Computed values

PBE predicts that Cs3BiSbBr9 (#156) (uniaxial strain ∥ [1-100]: -2.4%) has a hole mass (harmonic mean over directions) of 1.269 m_e, an energy relative to the unstrained cell of 0.874 meV/atom and a uniaxial stress, positive in tension of -0.279 GPa.

PBE predicts that Cu2GaAlO4 (#12) (remark: doubtful) has a hole mass (harmonic mean over directions) of 1.676 m_e, a Poisson's ratio (Hill average) of 0.313 and a longitudinal speed of sound in a polycrystal of 6.707 km/s.

vdW-DF-cx predicts that ordered ScI1.5Br1.5 (#146) has a hole mass (harmonic mean over directions) of 0.642 m_e.

PBEsol predicts that rhombohedral AlLaO3 (remark: doubtful) has a hole mass (harmonic mean over directions) of 1.614 m_e.